Simulation summary

compound & symmetry & system & functional & remark & highest zone-center phonon [cm-1] \\
\hline
ordered AlSb$_{0.25}$P$_{0.75}$ & P2$_1$ & - & PBEsol & without LO-TO splitting & 427 \\
CaMgAsCl & R-3m & at 1.5 GPa & r2SCAN+D3(BJ) & without LO-TO splitting & 308 \\
AuCl$_6$Zr & P$\bar{1}$ & (010)-plane biaxial strain: -2% & rVV10 & without LO-TO splitting & 332 \\
WO$_2$ (tungsten(IV) oxide) & Fm$\bar{3}$m & (001)-plane biaxial strain: -0.5% & PBEsol & without LO-TO splitting & 560 \\
AlBiSe & P2$_1$/m & -1.2% [010] uniaxial strain & r2SCAN+D3(BJ) & without LO-TO splitting & 396 \\
Y2SiMoO8 & I-4 & - & PBEsol & without LO-TO splitting & 875 \\
Cs$_2$GeP$_2$ & Ibam & - & PET-MAD-S 1.6 (machine-learned potential) & without LO-TO splitting & 354 \\
Ir$_2$NiPt & I$\bar{4}$m2 & - & HSEsol & without LO-TO splitting & 244 \\